Computed values

Q: What does DFT-PBE give for the (010) surface of Pt3S2Se4 (C2/m) (3.7 Å film) (remark: doubtful: it includes the strain energy of another functional's geometry)?
A: The specific surface energy is 0.56 J/m^2.

Task: estimate the DFT-PBEsol result for cubic Ru2FeSi(110) surface (Fm-3m) (4.2 Å thick film).
Answer: specific surface energy 2.76 J/m^2

Task: estimate the PW91 result for rock salt magnesium sulphide(110) surface (Fm-3m) (5.5 Å thick film) (remark: doubtful: it includes the strain energy of another functional's geometry).
Answer: specific surface energy 1.04 J/m^2

Task: estimate the rVV10 result for orthorhombic PbSnS2(010) surface (Amm2) (10.2 Å thick film) (remark: doubtful: it includes the strain energy of another functional's geometry).
Answer: specific surface energy 0.57 J/m^2

Q: What does DFT-r2SCAN give for the (010) surface of Pb5S3Se2 (Immm) (9.2 Å film)?
A: The specific surface energy is 0.28 J/m^2.

Task: estimate the MEAM (force field) result for trigonal MnFeNi(11-20) surface (P3m1) (6.1 Å thick film).
Answer: specific surface energy 1.94 J/m^2

Task: estimate the MACE-MPA-0 (machine-learned potential) result for the (001) surface plane of orthorhombic lithium magnesium nitride (LiMgN) (Pnma) (7.5 Å thick film).
Answer: specific surface energy 1.67 J/m^2

Q: What does DFT-PBE give for the (010) surface plane of orthorhombic iron tetraboride (FeB4) (Pnnm) (5.3 Å thick film) (remark: doubtful: it includes the strain energy of another functional's geometry)?
A: The specific surface energy is 3.66 J/m^2.

Q: What does DFT-PBE give for monoclinic CsYAg8(010) surface (C2/m) (9.4 Å thick film)?
A: The specific surface energy is 0.51 J/m^2.

Task: estimate the DFT-r2SCAN result for tetragonal ordered CsBr0.5I0.5(110) surface (P4/mmm) (9.3 Å thick film).
Answer: specific surface energy 0.15 J/m^2

Q: What does PET-MAD-S 1.6 (machine-learned potential) give for C54 titanium digermanide(100) surface (Fddd) (5.0 Å thick film)?
A: The specific surface energy is 1.53 J/m^2.

Task: estimate the DFT-PBE result for rock salt titanium mononitride(001) surface (Fm-3m) (10.6 Å thick film).
Answer: specific surface energy 1.24 J/m^2

Q: What does SevenNet-l3i5 (machine-learned potential) give for tetragonal CuAuSn(001) surface (I4/mmm) (19.2 Å thick film)?
A: The specific surface energy is 0.48 J/m^2.

Q: What does DFT-PBE give for the (0001) surface of alpha-quartz SiO2 (P3221) (9.1 Å film) (remark: doubtful: it includes the strain energy of another functional's geometry)?
A: The specific surface energy is 2.29 J/m^2.
Experiment gives SiO2 (quartz, P3121) a mean surface energy of 0.78 J/m² (powder).

Task: estimate the DFT-PBE result for orthorhombic ordered Zr0.5Hf0.5O2(010) surface (Pmmn) (5.3 Å thick film) (remark: doubtful: it includes the strain energy of another functional's geometry).
Answer: specific surface energy 1.76 J/m^2

Q: What does DFT-PBE give for the (10-10) surface plane of hexagonal rubidium graphite (RbC8) (P6/mmm) (17.2 Å thick film)?
A: The specific surface energy is 2.34 J/m^2.